Computed values

## Mn2TiS4 (space group Cm), (010) surface, 4.8 Å film
HSE results
remark: doubtful: it includes the strain energy of another functional's geometry
γ_surf: 0.59 J m⁻²

## monoclinic ordered Cd0.5Zn0.5Te0.75S0.25 (space group Cm, no. 8)
GGA-PBEsol results
density: 5.597 g/cm^3
average nearest-neighbor distance: 2.561 Å
a-axis length: 29.45 Å
b: 4.310 Å
unit cell dimension c: 7.443 Å
conventional unit-cell parameter β: 104.5 °

## La5P4Sb (space group C2/m)
GGA-PBEsol results
a-axis length: 14.25 Å
b: 4.276 Å
unit cell dimension c: 10.55 Å
density: 5.585 g/cm^3
average nearest-neighbor distance: 2.979 Å
conventional unit-cell parameter β: 119.6 °

## monoclinic CoCNO2H5Cl2 (space group C2/c, no. 15), V_N^{×}, 48-atom cell, μi = μi(pure element)
rVV10 results
E_f: 3.30 eV

## monoclinic NbTi4HfN6 (space group Pm, no. 6), Sn_Ti (site 4 of 4), substituted fraction x = 1/8
r²SCAN+SOC results
near-Fermi-level density of states (DOS, window half-width ≈ 0.4 eV): 0.391 states/eV per atom

## tetragonal BaGeP2 (space group I-42d, no. 122)
GGA-PBEsol results
Debye temperature derived from elastic moduli: 260.1 K

## rhombohedral BiBa3O (space group R-3m, no. 166)
r²SCAN results
a-axis length: 7.696 Å
unit cell dimension c: 9.434 Å
density: 6.557 g/cm^3
average nearest-neighbor distance: 2.947 Å
average distance from Bi to its 12 nearest neighbors: 3.849 Å

## (001)-oriented orthorhombic MgBaS2 surface (space group Pnma, no. 62), film 6.9 angstroms in thickness
r²SCAN results
ionisation energy: 5.91 eV

## SnSi11 (space group P31m), neutral Si vacancy (site 2 of 5), 36-atom cell, Sn-rich
MACE-MPA-0 (machine-learned potential) results
E_f: 2.32 eV

## ZrNiSi (space group Imm2)
HSE results
remark: doubtful: it includes the strain energy of another functional's geometry
formation energy from the elements: -0.92 eV atom⁻¹

## monoclinic ordered Hg0.5Zn0.5S0.75Se0.25 (space group Cm, no. 8)
SOGGA11 results
electron effective mass m*: 0.14 m0

## L21 InCu2Y
r²SCAN results
near-Fermi-level density of states (DOS, window half-width ≈ 0.2 eV): 0.330 states/eV per atom
average vF: 7.202 10⁵ m/s

## tetragonal SnAg4 (space group I4/m, no. 87)
PET-OMat-S (machine-learned potential) results
cell volume per atom: 19.1 Å³ per atom

## (100)-oriented tetragonal AuCo2Zr2 surface (space group P4/mbm, no. 127), film 3.4 angstroms in thickness
EAM (force field) results
γ_surf: 1.89 J m⁻²

## (110)-oriented tetragonal Zn5La4Ca surface (space group P4/mmm, no. 123), film 10.4 angstroms in thickness
HSE results
remark: doubtful: it includes the strain energy of another functional's geometry
γ_surf: 0.77 J m⁻²

## Ca2PtAu (space group P4/mmm), (110) surface, 12.4 Å film
r²SCAN+SOC results
remark: doubtful
near-Fermi-level density of states (DOS, window half-width ≈ 0.2 eV): 0.471 states/eV per atom

## Hf2Te, thin (100)-oriented layer, roughly 8 Å in thickness, outermost Hf sites occupied by Ti
GGA-PBEsol results
average nearest-neighbor distance: 2.832 Å
thickness t measured between outermost atomic centres: 5.248 Å
substituent–host nearest-neighbor distance in the film: 2.787 Å

## benitoite-type BaSi4O9, Ru_Si (4-fold site), substituted fraction x = 1/8
DD-RSH-CAM results
theoretical widest band gap in the vicinity of the Fermi level: 6.296 eV
theoretical energy gap between occupied and unoccupied states: 6.296 eV

## vacancy-ordered double perovskite HfRb2Cl6
r²SCAN+D3(BJ)-ATM results
theoretical widest band gap in the vicinity of the Fermi level: 4.530 eV
theoretical energy gap between occupied and unoccupied states: 4.530 eV

## MnKF3, thin (100)-oriented layer, roughly 9 Å in thickness, outermost F sites occupied by Br
HSE results
largest single-site spin moment (m_max): 4.444 Bohr magnetons

## MgLaIrGe2 (space group I-4m2)
optB86b-vdW results
remark: doubtful: it includes the strain energy of another functional's geometry
formation energy from the elements: -0.69 eV atom⁻¹

## PtGaGe (space group F-43m), (110) surface, 8.4 Å film
r²SCAN results
remark: doubtful
near-Fermi-level density of states (DOS, window half-width ≈ 0.2 eV): 0.499 states/eV per atom

## (100)-oriented monoclinic Sc5NO5 surface (space group C2/m, no. 12), film 14.0 angstroms in thickness
HSE results
remark: doubtful: it includes the strain energy of another functional's geometry
γ_surf: 2.42 J m⁻²

## (100)-oriented orthorhombic CuFrO2 surface (space group Cmcm, no. 63), film 13.7 angstroms in thickness
TM results
remark: doubtful: it includes the strain energy of another functional's geometry
γ_surf: 0.25 J m⁻²

## AgAuSn (space group F-43m), neutral Ag vacancy, 24-atom cell
HSE results
near-Fermi-level density of states (DOS, window half-width ≈ 0.4 eV): 0.349 states/eV per atom

## (11-20)-oriented trigonal TlCsTe surface (space group P3m1, no. 156), film 12.4 angstroms in thickness
HISS+SOC results
theoretical lowest direct bandgap: 1.592 eV

## triclinic Sb2SnSe5 (space group P1, no. 1), Se_Sb^{×} (site 1 of 2), 32-atom cell, μi = μi(pure element)
rVV10 results
remark: doubtful
E_f: 1.03 eV

## trigonal VNbTaN3 (space group P3m1, no. 156), C_N (next to 3 Nb and 3 Ta), doped with 16.7% carbon
r²SCAN results
reflectivity at 589 nm: 46.33 %
index of refraction n for 193 nm light: 2.365

## (110)-oriented tetragonal SnWV surface (space group I4/mmm, no. 139), film 6.7 angstroms in thickness
HSE results
theoretical electronic band gap: 0.00 eV

## tetragonal Sn3GaOs8W4 (space group I4/mmm, no. 139)
PET-OMAD-S (machine-learned potential) results
Debye temperature derived from elastic moduli: 322.4 K

## Zn2Rh4Sr3, thin (001)-oriented layer, roughly 8 angstroms thick, using the ordered phase's crystallographic axes
LDA (VWN) results
theoretical electronic band gap: 0.00 eV

## Ge4Te3Se (space group R-3m)
HSE results
remark: doubtful: it includes the strain energy of another functional's geometry
formation energy from the elements: -0.08 eV atom⁻¹